Calculated properties

Q: What does r²SCAN give for CaCdC2O6 (P21/c)?
A: The avg. distance from Ca to its 6 NNs is 2.361 Å and the avg. distance from Cd to its 6 NNs is 2.323 Å.